{"formula": "cubic rubidium indium bismuth iodide Rb2InBiI6", "sg": "No. 225", "xc": "PET-OMat-S (machine-learned potential)", "formation energy [eV/atom]": -1.0}
{"formula": "TiFe2In", "sg": "P4/mmm", "xc": "rVV10", "formation energy [eV/atom]": 0.0}